Computed values

DFT (PBEsol) run on rhombohedral Sn4As3 [R-3m], neutral tin interstitial (Sn_i), 28-atom cell finished: average DOS within approximately ±0.4 eV of the Fermi level = 0.364 states/eV per atom
r2SCAN+D3(BJ) run on trigonal Ga3InSe2S2 [P3m1], antimony dopant on a sulfur site (Sb_S) (next to 3 Ga), 25% Sb finished: calculated E_gap (HOMO-LUMO) = 0.000 eV
r2SCAN+D3(BJ)-ATM run on orthorhombic barium zinc fluoride [Cmc21], (010) facet, 14.6 Å film finished: calculated E_g = 5.42 eV
DFT (PBEsol) run on Nb6AlSn [Pm-3] finished: average DOS within approximately ±0.4 eV of the Fermi level = 1.190 states/eV per atom, highest zone-center phonon frequency of the computed cell = 282.0 cm⁻¹
DFT (PBEsol) run on orthorhombic NbZrHfN3 [Imm2] finished: average DOS within approximately ±0.2 eV of the Fermi level = 0.318 states/eV per atom
SevenNet-0 (machine-learned potential) run on orthorhombic magnesium germanium nitride [Pna21], copper dopant on a magnesium site (Cu_Mg), 1 in 8 finished: energy of substitution = 3.25 eV
DFT (PBEsol) run on Pd2Ni3 [Immm], (001) surface, 19.9 Å film finished: average nearest-neighbor distance = 2.463 Å, film thickness (nucleus to nucleus) = 18.29 Å, min. internuclear distance = 2.385 Å
DFT (PBEsol) run on rhombohedral AgAu [R-3m], (11-20) facet, 4.3 Å film finished: workfunction = 4.87 eV
PW91 run on rock-salt zinc(II) oxide [Fm-3m], (001) facet, 8.5 Å film (remark: doubtful: it includes the strain energy of another functional's geometry) finished: surface energy σ = 0.53 J/m2
PBE+D3(BJ) run on monoclinic Ga2AlLi3S6 [C2] finished: ρ = 2.825 g/cm3, average nearest-neighbor distance = 2.326 Å, lattice parameter a = 11.23 Å, b-axis lattice constant = 5.511 Å, c lattice constant = 7.378 Å, conventional unit-cell parameter β = 102.3 deg
DFT (PBE) run on monoclinic Bi2Na2S3Te [Cm] finished: lattice parameter a = 14.28 Å, b-axis lattice constant = 4.175 Å, c lattice constant = 7.257 Å, ρ = 5.355 g/cm3, average nearest-neighbor distance = 2.868 Å, conventional unit-cell parameter β = 99.50 deg
MACE-MPA-0 (machine-learned potential) run on cubic InLiRbCsCl6 [F-43m] finished: volume = 28.3 Å³/atom
DFT (PBEsol) run on orthorhombic IrMo2RuSi8 [Cmmm] finished: ρ = 6.535 g/cm3, average nearest-neighbor distance = 2.469 Å, lattice parameter a = 7.129 Å, b-axis lattice constant = 14.19 Å, c lattice constant = 3.567 Å, average distance from Mo to its 8 nearest neighbors = 2.577 Å
DFT (PBE) run on monoclinic Ge2Si5 [Cm], neutral vacancy on the germanium sublattice (V_Ge) (site 3 of 4), 42-atom cell finished: average outward breathing displacement of the defect's nearest neighbours = -0.335 Å, maximum host-atom displacement Δr_max = 0.392 Å
DFT (LDA) run on rhombohedral InBAs2 [R3m] finished: lattice parameter a = 3.771 Å, c lattice constant = 19.44 Å, ρ = 5.731 g/cm3, average nearest-neighbor distance = 2.208 Å, min. internuclear distance = 2.032 Å
MACE-MPA-0 (machine-learned potential) run on tetragonal WSi2 [I4/mmm], Cr substituting for W, 1 in 9 finished: energy of substitution = 0.41 eV